Simulation summary

SnCuSb (space group No. 156), Sn_{i}^{×}, 27-atom simulation cell, with respect to the elemental phases / r2SCAN (remark: doubtful) / formation energy E_f: -0.1 eV